DFT results

DFT-PBEsol predicts that ordered NbPd$_2$In$_{0.5}$Ga$_{0.5}$ [Pmmm, orthorhombic] has a formation energy per atom of -0.42 eV atom⁻¹.
rev-vdW-DF2 predicts that TiNb$_3$SSe$_7$ [Pm, monoclinic] has a formation energy per atom of -0.94 eV atom⁻¹.
DFT-PBEsol predicts that La$_2$WO$_6$ [C2/m, monoclinic] has a formation energy per atom of -3.09 eV atom⁻¹. Measurements on La2WO6 (phase not stated) find a formation enthalpy of -2807 kJ/mol, or -3.233 eV/atom.
RPA@r2SCAN predicts that moissanite-6H (silicon carbide) (initial structure: P63mc) has a formation energy per atom of -0.34 eV atom⁻¹. Experimentally, it has a formation enthalpy of -0.338 eV/atom (6H, 298 K).